Within GGA-PBEsol, Ni3PtAl4 in Pmmm (on the lattice of Ru3PtAl4) is found to have a lowest optical phonon at the zone centre (negative if imaginary) of 41.40 cm⁻¹. Cu₃AsSe₄ in P4̄3m, no. 215 (pressurized to 1.5 GPa) was studied in GGA-PBEsol, where its lowest optical phonon at the zone centre (negative if imaginary) equals 56.17 cm⁻¹. NiAs-type AlAs in P6₃/mmc, no. 194 ((0001) biaxial strain, ε = -1.2%) was studied in HSE, where its lowest optical phonon at the zone centre (negative if imaginary) equals 164.6 cm⁻¹. Within PET-OMat-S (machine-learned potential), V₂Fe₃Al in P4/mmm, no. 123 is found to have a lowest optical phonon at the zone centre (negative if imaginary) of 136.5 cm⁻¹. Within MACE-MPA-0 (machine-learned potential), RbAuSeS2 in C2/c (remark: doubtful: it relaxed to a cell whose proportions differ from the given one's by over 8%) is found to have a lowest optical phonon at the zone centre (negative if imaginary) of 17.47 cm⁻¹. Al₂Se₅ in I4/m, no. 87 (uniaxially strained by -1% along [100]) was studied in r²SCAN, where its lowest optical phonon at the zone centre (negative if imaginary) equals 93.45 cm⁻¹, its mean electronic relative permittivity equals 8.295 and its long-wavelength refractive index (mean over directions) equals 2.880. Within GGA-PBEsol, CdRhNiTl in F4̄3m, no. 216 is found to have a lowest optical phonon at the zone centre (negative if imaginary) of 113.7 cm⁻¹. CsKPdO₂ in C2/m, no. 12 (keeping the KRbPdO₂ lattice) was studied in MACE-MPA-0 (machine-learned potential), where its lowest optical phonon at the zone centre (negative if imaginary) equals 22.60 cm⁻¹. CaGeSeO₆ in P312, no. 149 was studied in GGA-PBEsol, where its lowest optical phonon at the zone centre (negative if imaginary) equals 185.1 cm⁻¹, its mean electronic relative permittivity equals 3.693, its long-wavelength refractive index (mean over directions) equals 1.922 and its birefringence (extraordinary less ordinary index) equals -0.197. Within optPBE-vdW, PdAl2 in Fm-3m (+2.4% biaxial strain in the (001) plane) is found to have a lowest optical phonon at the zone centre (negative if imaginary) of 215.9 cm⁻¹. SnBi4S7 in P-3m1 (+2.4% uniaxial strain along [11-20]) was studied in rVV10, where its lowest optical phonon at the zone centre (negative if imaginary) equals 16.29 cm⁻¹. Within r²SCAN, Hf3ZrMo6Cr2 in R3m is found to have a lowest optical phonon at the zone centre (negative if imaginary) of 91.90 cm⁻¹. Within BEEF-vdW, rutile VO₂ in P4₂/mnm, no. 136 (pressurized to 10 GPa) is found to have a lowest optical phonon at the zone centre (negative if imaginary) of -240.6 cm⁻¹. Ga₂Al₃As₅ in Cm, no. 8 (uniaxially strained by -0.8% along [100]) was studied in SevenNet-0 (machine-learned potential), where its lowest optical phonon at the zone centre (negative if imaginary) equals 74.66 cm⁻¹. Within PET-OMat-S (machine-learned potential), Na₂Li₂SSe in P4mm, no. 99 is found to have a lowest optical phonon at the zone centre (negative if imaginary) of 108.0 cm⁻¹. Within GGA-PBEsol, HfNb₂WN₄ in Pmm2, no. 25 is found to have a lowest optical phonon at the zone centre (negative if imaginary) of 130.0 cm⁻¹, an electron-phonon coupling constant λ of 0.188 and an electrons' mean free path at 300 K of 11.15 nm.